Calculated properties

With r2SCAN, we obtain for tetragonal SnRhPd2 (I-4m2) a nearest neighbours (Pd–Pd) of 2.74 Å, a nearest neighbours (Pd–Rh) of 2.74 Å and a nearest neighbours (Pd–Sn) of 2.74 Å.
Calculations on tetragonal Al4AuBa2Ge3 (P-4m2) with r2SCAN yield a nearest neighbours (Al–Ge) of 2.63 Å, a nearest neighbours (Au–Al) of 2.63 Å and a nearest neighbours (Ba–Au) of 3.48 Å.
With r2SCAN, we obtain for orthorhombic SnAgLi2F8 (Cmmm) a nearest neighbours (Sn–F) of 1.95 Å, a nearest neighbours (Li–F) of 1.98 Å and a nearest neighbours (Ag–F) of 2.03 Å.
Calculations on orthorhombic Ru5V7 (Cmmm) with r2SCAN yield a nearest neighbours (V–V) of 2.54 Å and a nearest neighbours (V–Ru) of 2.56 Å.
Calculations on rhombohedral magnesium iodide (MgI2) (R-3m) with r²SCAN+rVV10 yield a nearest neighbours (Mg–I) of 2.92 Å.
With r2SCAN, we obtain for tetragonal Zn5PdRh2Mg2 (P4/mbm) a nearest neighbours (Rh–Zn) of 2.50 Å, a nearest neighbours (Mg–Rh) of 2.57 Å and a nearest neighbours (Pd–Zn) of 2.70 Å.
With r2SCAN, we obtain for triclinic CrGd6Si2S14 (P1) a nearest neighbours (Si–S) of 2.09 Å, a nearest neighbours (Cr–S) of 2.47 Å and a nearest neighbours (Gd–S) of 2.73 Å.
Calculations on rhombohedral Cr2MnZnO6 (R3) with r²SCAN+U yield a nearest neighbours (Mn–O) of 1.91 Å, a nearest neighbours (Cr–O) of 1.97 Å and a nearest neighbours (Zn–O) of 1.97 Å.
Calculations on monoclinic Na3FeSiO7C (P21/m) with r²SCAN+U yield a nearest neighbours (C–O) of 1.28 Å, a nearest neighbours (Si–O) of 1.62 Å, a nearest neighbours (Fe–O) of 1.92 Å and a nearest neighbours (Na–O) of 2.26 Å.
With r2SCAN, we obtain for tetragonal GaVIr2 (P4/mmm) a nearest neighbours (Ir–Ga) of 2.64 Å and a nearest neighbours (Ir–V) of 2.65 Å.
With r²SCAN+U+rVV10, we obtain for trigonal VMg2I6 (P-31m) a nearest neighbours (V–I) of 2.87 Å and a nearest neighbours (Mg–I) of 2.91 Å.
Calculations on tetragonal ZnPt2V (I4/mmm) with r2SCAN yield a nearest neighbours (Pt–Zn) of 2.71 Å and a nearest neighbours (V–Pt) of 2.71 Å.
Calculations on rhombohedral WRu2Ba4O12 (R3m) with r2SCAN yield a nearest neighbours (W–O) of 1.81 Å, a nearest neighbours (Ru–O) of 1.84 Å and a nearest neighbours (Ba–O) of 2.73 Å.
Calculations on Ni5FeO4(BO3)2 (Pmc21) with r²SCAN+U yield a nearest neighbours (B–O) of 1.37 Å, a nearest neighbours (Ni–O) of 1.93 Å and a nearest neighbours (Fe–O) of 1.95 Å.
Calculations on tetragonal Sc2Ba2O5 (P4/mmm) with r2SCAN yield a nearest neighbours (Sc–O) of 1.97 Å and a nearest neighbours (Ba–O) of 2.76 Å.
With r²SCAN+U, we obtain for rhombohedral Co2Fe3NbP6O24 (R3) a nearest neighbours (P–O) of 1.50 Å, a nearest neighbours (Fe–O) of 1.91 Å, a nearest neighbours (Nb–O) of 1.91 Å and a nearest neighbours (Co–O) of 2.11 Å.
With r2SCAN, we obtain for K3Np(PO4)2 (P21/m) a nearest neighbours (P–O) of 1.52 Å, a nearest neighbours (Np–O) of 2.37 Å and a nearest neighbours (K–O) of 2.67 Å.
With r2SCAN, we obtain for stillwellite-type strontium borophosphate a nearest neighbours (B–O) of 1.43 Å, a nearest neighbours (P–O) of 1.50 Å and a nearest neighbours (Sr–O) of 2.48 Å.
With r²SCAN+rVV10, we obtain for trigonal Ni(BrO4)2·6H2O (P-3) a nearest neighbours (H–O) of 0.97 Å, a nearest neighbours (Br–O) of 1.62 Å and a nearest neighbours (Ni–O) of 2.05 Å.
Calculations on Ba2InZrS5 (Cmc21) with r²SCAN+rVV10 yield a nearest neighbours (In–S) of 2.40 Å, a nearest neighbours (Zr–S) of 2.47 Å and a nearest neighbours (Ba–S) of 3.10 Å.
With r2SCAN, we obtain for orthorhombic Au5NbZr6 (Cmmm) a nearest neighbours (Zr–Au) of 2.83 Å and a nearest neighbours (Zr–Nb) of 2.94 Å.
With r2SCAN, we obtain for rhombohedral InZnFe6N2 (R-3m) a nearest neighbours (Fe–N) of 1.94 Å, a nearest neighbours (Fe–In) of 2.69 Å and a nearest neighbours (Fe–Zn) of 2.69 Å.
Calculations on rhombohedral Zn2Ag4MgCa (R-3m) with r2SCAN yield a nearest neighbours (Mg–Ag) of 2.63 Å, a nearest neighbours (Ag–Zn) of 2.72 Å and a nearest neighbours (Ca–Ag) of 3.04 Å.
Calculations on La3Cu (Cmcm) with r2SCAN yield a nearest neighbours (La–Cu) of 3.02 Å.